DFT results

[r2SCAN] interstitial H in amorphous Ga-Zn-O with an Ga/Zn atomic ratio of 1/1, H attached to both Zn (1.59 Å) and Ga (2.14 Å), 2.42 Å from the closest O, charge state q = -1 (remark: a learned potential made the glass; this method's wavenumbers just missed their lab check): top harmonic frequency among the H vibrations = 1642 cm^-1, QTAIM charge of H = -0.45 e